Simulation summary

Ce₆PtZrO₁₅ (Fmmm)
functional: r2SCAN
shear modulus: 74 GPa
Young's modulus: 196 GPa

Tl4Pa5O15 (P4/mmm)
functional: r2SCAN
formation energy: -3.0 eV/atom

Gd₂YMg₂Si₃O₁₁N (I-4)
functional: r2SCAN
volume: 11 Å³/atom

SrPd2Si2 (I4/mmm), (112) surface, sites: 2
functional: RPA, on RPBE's structures
adsorption energy of H in the RPA: -0.53 eV
adsorption energy of CO in the RPA: -0.27 eV
adsorption energy of H less that of CO in the RPA: -0.27 eV

low-temperature phase MnBi, (11-22) slab, slab: large
functional: r2SCAN
adsorption energy of H by r2SCAN: 0.21 eV
adsorption energy of CO by r2SCAN: -0.77 eV
adsorption energy of H less that of CO by r2SCAN: 0.98 eV

NbMoC (P4/nmm)
functional: r2SCAN
volume: 13 Å³/atom

Cs₄Ga₂(NH₂)(OH)₂F₇ (P1), (1-10) slab
functional: r2SCAN
surface energy: 0.2 J/m2

alpha-P₄S₄
functional: r2SCAN+rVV10
shear modulus: 8 GPa
Young's modulus: 19 GPa

La₃CSb (P4/mbm), (100) slab
functional: r2SCAN
work function: 2.2 eV

Ag₇AuP₈N₁₆ (P-4)
functional: r2SCANh
formation energy: -0.2 eV/atom

Ag2CdSiTe3S (Cm)
functional: HSE06+D3
theoretical least direct gap: 1.39 eV
theoretical band gap with spin-orbit coupling: 1.25 eV
density: 5.82 g/cm³
energy above competing phases: 68 meV/atom

Fe₄As₂O₉ (P321), element: Li
functional: r2SCAN+U
mean binding energy of Li in the voids: 2.21 eV
mean voltage on filling with Li: 2.21 V
swelling on filling with Li: 3.8 %
Li atoms taken up per formula unit: 1
energy above rivals once filled with Li: 68 meV per atom